Calculations on Ni₂CoO₄ spinel in Fd3̄m with DFT (r2SCAN) yield a site magnetic moment (max.) of 2.69 Bohr magnetons, a μ0M of 0.17 T, an absolute value of the spin polarization at EF of 100 % and an E(lowest non-FM order) − E(FM) of -236 meV per magnetic atom.

With r2SCAN+U, we obtain for Ni₂Mn₃O₈ in C2/m a site magnetic moment (max.) of 2.59 Bohr magnetons, a μ0M of 0.45 T and an E(lowest non-FM order) − E(FM) of -53 meV per magnetic atom.